Calculated properties

Q: What does DFT-r2SCAN give for Sc₄NiZnGa₂ (space group R3̄m)?
A: The Sc 3d PDOS at E_F (states/eV/Sc atom) is 0.61, the Ni 3d PDOS at E_F (states/eV/Ni atom) is 0.52, the Zn 3d PDOS at E_F (states/eV/Zn atom) is 0.010, the Ga 4s PDOS at E_F (states/eV/Ga atom) is 0.012 and the Ga 4p PDOS at E_F (states/eV/Ga atom) is 0.17.